Computed values

At the r2SCAN level, the (01-18) surface of rhombohedral GaZnPS (space group #160) shows a surface energy γ of 0.7 J/m2. At the r2SCAN with the gap of HSE06, with independent particles level, orthorhombic ZnBaOS (space group #63) shows an imaginary refractive index k of the film at 532 nm of 0.00 and a refractive index n of the film at 532 nm of 2.22. At the HSE06 level, trigonal Cd4Te3S (space group #156) shows a hole Fermi surface complexity factor (HSE06) of 1.8, a minimum effective mass of holes over all directions at the HSE06 level of 0.24 m_0, a maximum effective mass of holes over all directions with the HSE06 hybrid functional of 11.09 m_0, a smallest HSE06 direct gap between the top two valence bands near the band edge of 0.23 eV, an assured hole complexity factor calculated with the HSE06 hybrid functional of 1.8 and an assured DOS mass m_d* for holes from HSE06 of 0.53 m_0. According to HSE06, tetragonal AlCd2AgTe4 (space group #121) has a maximum directional lattice thermal conductivity κ_lat at T = 300 K (BTE with HSE06 force constants) of 2.62 W/m·K. At the r2SCAN+rVV10 level, orthorhombic AuCa3 (space group #62) shows a total magnetic moment per atom of 0.0 Bohr magnetons per atom. According to r2SCAN+rVV10, anti-Ruddlesden-Popper Sr4Sb2O (space group I4/mmm) has a total magnetic moment per atom of 0.0 Bohr magnetons per atom. At the r2SCAN, quasi-harmonic to first order level, B31 RhSi shows an average linear CTE at 300 K (r2SCAN) of 8.7 ppm/K, an average linear thermal expansion coefficient from 300 to 1000 K calculated with r2SCAN of 9.7 ppm/K, a mode-averaged Grüneisen parameter at 300 K calculated with the r²SCAN functional of 1.92 and a (∂P/∂T)_V at 300 K (r2SCAN) of 5.12 MPa/K. At the r2SCAN level, orthorhombic AuSi (space group #62) shows a total magnetic moment per atom of 0.0 Bohr magnetons per atom. According to r2SCAN, the (11-1) surface of monoclinic Cu2B2Se3S (space group #5) (a different cut) has a surface energy γ of 0.3 J/m2. According to HSE06, tetragonal LiBC (space group #140) has a V/N of 9 Å³/atom. At the r2SCAN level, rhombohedral In10MgO16 (space group #160) shows a largest principal value of the r2SCAN BTE lattice thermal conductivity tensor at 300 K of 7.92 W/m·K. According to PBEsol, with the gap widened to HSE06's, chalcopyrite MgSiP2 (space group #122) has an ion-clamped dielectric constant (E_g increased to the HSE06 value) of 7.7 and a static permittivity ε_s (HSE06-corrected band gap) of 10.2. According to r2SCAN's bands fitted to HSE06's (with spin-orbit coupling), tetragonal SnIn2ZnP4 (space group #121) has a band-gap energy of the bands employed, from HSE06 with spin-orbit coupling (SOC) of 1.44 eV. According to Meep, on r2SCAN, hexagonal InAuPr (space group #189) has a WGP extinction ratio at 365 nm of 28.0 dB and a transmission of the wire grid at 365 nm of 67 %. At the phonons at Γ and the response to a field (r2SCAN) level, monoclinic Cd4GeSe6 (space group #9) shows a zero-frequency dielectric constant ε(0) given to AMSET of 11.9 and an effective polar phonon frequency in energy units of 18 meV. According to r2SCAN+rVV10, orthorhombic MoZrN2 (space group #62) has a bulk elastic modulus of 300 GPa.